The (110) face of NbW₂Ge₂Si₄ (I4mm) (4.6 Å film) was studied in r2SCAN, where its surface energy per unit area equals 2.01 J m⁻². The (0001) face of Pd₂CuSn₄ (R3̄m) (9.0 Å film) was studied in PBEsol, where its surface energy per unit area equals 0.85 J m⁻². Within HSE06, the (010) surface of Ti2Pt3 (Cmcm) (4.7 Å film) (remark: doubtful: it includes the strain energy of another functional's geometry) is found to have a surface energy per unit area of 1.66 J m⁻². Within PBEsol, the (010) face of KTl₂Br₃ (Immm) (16.4 Å film) is found to have a surface energy per unit area of 0.10 J m⁻². The (001) face of TiRh (Cmcm) (8.5 Å film) was studied in HISS (remark: doubtful: it includes the strain energy of another functional's geometry), where its surface energy per unit area equals 2.44 J m⁻². The (112̄0) face of La₂RuSi (R3m) (8.4 Å film) was studied in PET-MAD-S 1.6 (machine-learned potential), where its surface energy per unit area equals 0.99 J m⁻². The (110) face of CuV₂O₆ (P1̄) (6.4 Å film) was studied in PBEsol, where its surface energy per unit area equals 0.50 J m⁻². The (100) face of Ir₂Co (C2/m) (14.0 Å film) was studied in r2SCAN+rVV10 (remark: doubtful: it includes the strain energy of another functional's geometry), where its surface energy per unit area equals 3.42 J m⁻². Within HSE06, the (11-20) surface of SrCaPtAl (R3m) (12.9 Å film) (remark: doubtful: it includes the strain energy of another functional's geometry) is found to have a surface energy per unit area of 0.73 J m⁻². Within HISS, the (11-20) surface of Rb4KH5 (R-3m) (8.3 Å film) (remark: doubtful: it includes the strain energy of another functional's geometry) is found to have a surface energy per unit area of 0.27 J m⁻². The (100) face of LaRuFeP₂ (I4̄m2) (9.8 Å film) was studied in r2SCAN, where its surface energy per unit area equals 1.75 J m⁻². The (100) face of Y₂NBi (P4/nmm) (11.3 Å film) was studied in mBEEF (remark: doubtful: it includes the strain energy of another functional's geometry), where its surface energy per unit area equals 1.03 J m⁻². Within HISS, the (110) surface of Nb5Pd4Au (P4/mmm) (3.9 Å film) (remark: doubtful: it includes the strain energy of another functional's geometry) is found to have a surface energy per unit area of 2.19 J m⁻². The (100) face of FeB (Cmcm) (7.1 Å film) was studied in PBEsol, where its surface energy per unit area equals 3.65 J m⁻². The (110) face of LiC₂HO₂ (P1̄) (8.9 Å film) was studied in LDA (remark: doubtful: it includes the strain energy of another functional's geometry), where its surface energy per unit area equals 0.24 J m⁻². The (110) face of Ag₄Cu (Pmmm) (9.1 Å film) was studied in EAM (force field), where its surface energy per unit area equals 0.87 J m⁻².